Computed values

formula	symmetry	system	method	calculated band gap [eV]
La₂GeBr₂	P-3m1	+1.12% shear, axes [1-100] and [11-20]	TPSSh	0.70
Sr₂RuAlSe₆	Fm-3m	-	WC	0.00